DFT results

Task: estimate the RPBE//rev-vdW-DF2 result for the reaction AlH* → Al* + H* on Al/Cu-terminated θ-CuAl2(101) (remark: this method puts whole depositions too far uphill).
Answer: ΔE_rxn (species adsorbed separately) -0.23 eV

Task: estimate the DFT (r2SCAN) result for a Zn atom (bonded to 4 O; 3.68 Å from the defect) (the higher in shift of 2 such) at interstitial H (charge +1; as a hydroxyl; nearest metals Zn at 2.4 Å, Zn at 2.5 Å, Zn at 2.5 Å, Zn at 2.7 Å and In at 3.2 Å) in amorphous In-Ga-Zn oxide (In:Ga:Zn = 1:1:4) (remark: not checked against measurements; a learned potential made the glass; without the cell's charged background, about 0.2 eV higher per unit of positive charge; with the core hole its sign may differ).
Answer: Zn 1s XPS binding energy shift (initial-state approximation) referenced to the mean of all Zn sites in the defect-free film 0.29 eV and initial-state chemical shift of the Zn 1s XPS binding energy from the same atom's defect-free value 0.03 eV